Computed values

Compound & Case & Method & Remark & ²H QCC (C_Q) [MHz] & Quadrupolar asymmetry \\
\hline
non-crystalline In–Ga–Zn oxide with [In]:[Ga]:[Zn] = 10:1:1 & H atom (of a hydroxyl; nearest O at 0.984 and 1.88 Å; its O has In at 2.24 Å (which has 6 O), In at 2.32 Å (3 O), In at 2.38 Å (6 O)) at interstitial H (charge -1; as a hydroxyl; nearest metals In at 2.4 Å, In at 2.5 Å, In at 2.6 Å, In at 2.9 Å and In at 3.1 Å) & DFT (r2SCAN) & such values missed their lab check, which had only other elements; a learned potential made the glass; it may ionize in a larger cell; metals trap two of the electrons, and in HSE06 such forms are almost never as stable as charge +1 & 0.244 & 0.04 \\
InGaZnO$_4$ in the amorphous state & H atom (neighbours Ga at 1.54 Å (which has 3 O); nearest O at 2.39 and 2.78 Å) at an O vacancy holding one H (charge -1; as H on metal; the missing O was bonded to 1 In and 2 Ga; nearest metals Ga at 1.5 Å, Zn at 1.6 Å, Zn at 2.3 Å, Ga at 2.5 Å and Ga at 3.0 Å) & DFT (r2SCAN) & such values missed their lab check, which had only other elements; a learned potential made the glass; metals trap two of the electrons, and in HSE06 such forms are almost never as stable as charge +1 & 0.077 & 0.08 \\
In$_2$O$_3$ in the amorphous state & H atom (neighbours In at 1.88 Å (which has 4 O), In at 2.35 Å (4 O), In at 2.42 Å (5 O); nearest O at 2.86 and 2.89 Å) at an O vacancy holding one H (charge +1; as H on metal; the missing O was bonded to 3 In; nearest metals In at 2.2 Å, In at 2.2 Å, In at 2.3 Å, In at 3.8 Å and In at 3.8 Å) & HSE06 on r²SCAN geometries & such values missed their lab check, which had only other elements; a learned potential made the glass & 0.041 & 0.38 \\
non-crystalline In–Ga–Zn oxide with [In]:[Ga]:[Zn] = 1:1:2 & H atom (neighbours Ga at 1.60 Å (which has 3 O), In at 2.10 Å (4 O); nearest O at 2.83 and 2.84 Å) at an O vacancy holding one H (charge +1; as H on metal; the missing O was bonded to 1 In, 1 Ga and 1 Zn; nearest metals Ga at 1.6 Å, In at 2.1 Å, Zn at 2.4 Å, Zn at 3.2 Å and Zn at 3.3 Å) & HSE06 on r²SCAN geometries & such values missed their lab check, which had only other elements; a learned potential made the glass & 0.079 & 0.16 \\